Calculated properties

1. TiAl3-type Pd₃In (space group I4/mmm), Ca substitutional on Pd (site 2 of 2), 1 in 24: DFT-LDA (remark: doubtful: it includes the strain energy of another functional's geometry) substitution energy -0.36 eV